AM05 predicts that CaO$_{4}$W (space group P2/c) ((100) biaxial strain, ε = +0.8%) has a calculated smallest direct gap of 3.439 eV. DFT (LDA) gives CoNi2Cu (space group P4/mmm) a net magnetic moment of 0.7 μB/atom. DFT (r2SCAN) predicts that NaCl-type CdS (under biaxial strain of +2% in the (001) plane, other dimensions fixed) has an energy relative to the unstrained cell of 8.068 meV/atom and a mean in-plane stress, positive in tension of 3.377 GPa. r2SCAN+rVV10 predicts that D019 GaTi$_{3}$ has a formation energy of -0.4 eV/atom. optB88-vdW predicts that IrMo$_{2}$Rh (space group P4/mmm) ((001) biaxial strain, ε = +1.6%) has a volume of 15 Å³/atom. DFT (LDA) predicts that Ag$_{5}$Mg (space group P-62m) has a volume of 16 Å³/atom. HSEsol gives RbHS (space group P21/m) a calculated smallest direct gap of 4.183 eV. PBEsol+DMFT predicts that Mn$_{3}$Pt$_{2}$ (space group P4/mmm) (+1% uniaxial deformation along [100]) (remark: not the ground state) has a largest lasting moment of a d shell in the paramagnet of 3.876 μB and a largest instantaneous moment of a d shell of 3.989 μB. r2SCAN+rVV10 gives ZrPtS3Te (space group P3m1) a volume of 23 Å³/atom. rev-vdW-DF2 gives CGaHf$_{2}$ (space group P6$_{3}$/mmc) a calculated band gap of 0.0 eV. SevenNet-0 (machine-learned potential) predicts that LiNaO$_{4}$Se (space group I-4) has a lowest optical phonon at the zone centre (negative if imaginary) of 117.1 cm⁻¹. DFT (r2SCAN) predicts that Ba2AlTaO6 (space group Fm-3m) has a lowest optical phonon at the zone centre (negative if imaginary) of 140.8 cm⁻¹, a mean lattice thermal conductivity at 300 K of 8.635 W/(m K) and a mean lattice thermal conductivity at 300 K with a single isotope of each element of 8.673 W/(m K).